Calculated properties

monoclinic MgSnO<sub>2</sub> (space group P2<sub>1</sub>/m), +0.5% [010] uniaxial strain by LAK -> hole conductivity effective mass (directional harmonic mean) 1.525 m_e
21R-silicon carbide by r2SCAN -> hole conductivity effective mass (directional harmonic mean) 0.606 m_e; vs experiment: SiC (alpha, wurtzite, P63mc): hole mass 1 m_e (300 K)
clinopyroxene MgGeO3 (space group C2/c), at 4.5 GPa by PBEsol+D3(BJ) -> hole conductivity effective mass (directional harmonic mean) 1.880 m_e
rhombohedral KCrSSe (space group R3m) by PBE -> hole conductivity effective mass (directional harmonic mean) 2.164 m_e, max. atomic spin moment m<sub>s</sub> 2.993 μB
ordered MgS0.25Se0.25Te0.5 (space group P3m1) by mBJ -> hole conductivity effective mass (directional harmonic mean) 0.658 m_e
orthorhombic Al<sub>5</sub>NP<sub>4</sub> (space group Imm2), -0.8% [010] uniaxial strain by PBE+D3 -> hole conductivity effective mass (directional harmonic mean) 0.424 m_e, elastic strain energy 0.538 meV/atom, uniaxial stress (tension positive) -1.192 GPa
Cd2I3Cl (space group R-3m) by LDA (remark: doubtful) -> hole conductivity effective mass (directional harmonic mean) 0.708 m_e
In5GaAs2P4 (space group P1), -3% uniaxial strain along [010] by PBEsol -> hole conductivity effective mass (directional harmonic mean) 0.085 m_e, elastic strain energy 6.363 meV/atom, uniaxial stress (tension positive) -2.616 GPa
orthorhombic Ba<sub>2</sub>ZrTiO<sub>6</sub> (space group Pmm2), +0.5% (010) biaxial strain by PBE (remark: doubtful) -> hole conductivity effective mass (directional harmonic mean) 1.367 m_e
orthorhombic Ga<sub>3</sub>P<sub>2</sub>As (space group Imm2) by PBEsol -> hole conductivity effective mass (directional harmonic mean) 0.184 m_e
monoclinic GeSi<sub>3</sub>O<sub>8</sub> (space group P2/m), (001) in-plane biaxial strain of +2%, no out-of-plane cell relaxation by GLLB-SC -> hole conductivity effective mass (directional harmonic mean) 1.673 m_e
alpha-boron (space group R-3m), +1.2% shear deformation between [1-100] and [0001] by WC -> hole conductivity effective mass (directional harmonic mean) 0.281 m_e; vs experiment: unstrained B (β-rhombohedral, R-3m): hole mass 1.8 m_e
Y2InN3 (space group C2/m) by rev-vdW-DF2 -> hole conductivity effective mass (directional harmonic mean) 0.830 m_e
tetragonal InGaPAs (space group P-4m2) by LAK -> hole conductivity effective mass (directional harmonic mean) 0.162 m_e
monoclinic SnSiS<sub>4</sub> (space group P2) by PBE+D3(BJ) (remark: doubtful) -> hole conductivity effective mass (directional harmonic mean) 1.643 m_e
hexagonal Zn<sub>2</sub>In<sub>2</sub>O<sub>5</sub> (space group P6<sub>3</sub>/mmc) by PBE -> hole conductivity effective mass (directional harmonic mean) 2.480 m_e, arithmetic mean of the Voigt and Reuss shear moduli 43.29 GPa, Hill Young's modulus E<sub>H</sub> 117.1 GPa, second-order elastic constant C<sub>11</sub> 205.2 GPa, second-order elastic constant C<sub>12</sub> 135.5 GPa
hexagonal Mg<sub>2</sub>Cl<sub>3</sub>Br (space group P-6m2) by PBEsol+D3(BJ) (remark: doubtful) -> hole conductivity effective mass (directional harmonic mean) 2.900 m_e
GeSi4C5 (space group I-4m2), +2.4% uniaxial strain along [110] by r2SCAN+D3(BJ) (remark: doubtful) -> hole conductivity effective mass (directional harmonic mean) 0.448 m_e
monoclinic W<sub>2</sub>Mo<sub>2</sub>SSe<sub>7</sub> (space group Cm), +1.5% (100) biaxial strain by PBE+D3(BJ) -> hole conductivity effective mass (directional harmonic mean) 0.788 m_e, elastic strain energy 6.208 meV/atom, average in-plane stress (tensile positive) 3.322 GPa
monoclinic CdAlS<sub>2</sub>Cl (space group P2/m) by WC -> hole conductivity effective mass (directional harmonic mean) 1.139 m_e
SrCaHfZrO6 (space group F-43m), at 6 GPa by r2SCAN (remark: doubtful) -> hole conductivity effective mass (directional harmonic mean) 1.240 m_e
orthorhombic SiGe<sub>3</sub>O<sub>8</sub> (space group Immm) by LDA -> hole conductivity effective mass (directional harmonic mean) 1.246 m_e
tetragonal LaLuAl<sub>2</sub>O<sub>6</sub> (space group P4/mmm) by PBEsol (remark: doubtful) -> hole conductivity effective mass (directional harmonic mean) 0.844 m_e
monoclinic HgZn<sub>5</sub>S<sub>4</sub>Se<sub>2</sub> (space group Cm) by SCAN -> hole conductivity effective mass (directional harmonic mean) 0.422 m_e